Calculated properties

optB88-vdW//r2SCAN+rVV10 predicts that the reaction [C6H15O3Si]* + HfCl4 → Cl* + [C6H15O3Si]HfCl3* at a full inhibitor layer of trimethoxy(propyl)silane (bound by Si(nPr)(OMe)3 → SiC6H15O3* + ½ H2; 1.9 per nm²) on bare (0001) face of ruthenium (slab cell with a surface area of 1.57 nm²) (remark: not checked against measurements; from a constrained structure, not a true saddle) has a transition-state energy (relative to the separated reactants) of -0.25 eV and an activation barrier (from the adsorbed state) of 0.79 eV. r2SCAN+rVV10 gives the reaction [S]* + Ta(NtBu)(NMe2)3 → NMe2* + [S]Ta(NtBu)(NMe2)2 (Ta(NtBu)(NMe2)3 = (tert-butylimido)tris(dimethylamido)tantalum) at a full inhibitor layer of butanethiol (bound by BuSH → C4H9* + S* + ½ H2; 2.7 per nm²), less one molecule per cell, on bare (110) face of tungsten (slab cell with a surface area of 1.48 nm²) (remark: not checked against measurements) a transition-state energy (relative to the separated reactants) of -0.53 eV, an activation barrier (from the adsorbed state) of 0.57 eV and a reaction energy (from the separated reactants to the separated products) of 2.78 eV. r2SCAN+rVV10 predicts that the reaction Hf(NEtMe)4 → C12H31HfN4* + H* (by C-H scission; Hf(NEtMe)4 = tetrakis(ethylmethylamido)hafnium) at a full inhibitor layer of butanethiol (bound by BuSH → C4H9S* + ½ H2; 6.1 per nm²) on bare (111) face of copper (slab cell with a surface area of 1.48 nm²) (remark: not checked against measurements; a surface atom is drawn up, over an unknown barrier; from a constrained structure, not a true saddle) has a transition-state energy (relative to the separated reactants) of 2.87 eV, an activation barrier (from the adsorbed state) of 3.45 eV and a shift of the transition-state energy by the inhibitor (inhibited less uninhibited surface, each at its best site) of 4.20 eV. RPBE//r2SCAN+rVV10 gives the reaction Si(OH)(OtBu)3 → C12H27O4Si* + H* (by O-H scission; Si(OH)(OtBu)3 = tris(tert-butoxy)(hydroxy)silane) on bare (110) face of molybdenum (slab cell with a surface area of 1.12 nm²) (remark: r2SCAN+rVV10 missed its lab check on barriers; crowded by its periodic images) a transition-state energy (relative to the separated reactants) of 1.02 eV.